Simulation summary

According to r2SCAN+D3(BJ), In7GaTe3Se5 (P3m1) (at 1.5 GPa) has a computed VBM–CBM gap of 0.4 eV.
According to HSE06, Cd3Te4Zn (R3m, rhombohedral) has a computed VBM–CBM gap of 1.5 eV.
According to vdW-DF2, CdPb3SSe3 (P4mm, tetragonal) (+0.5% biaxial strain in the (001) plane) has a computed VBM–CBM gap of 0.0 eV.
At the DSH level, Al4Se3Te3 (Cm, monoclinic) shows a computed VBM–CBM gap of 3.4 eV.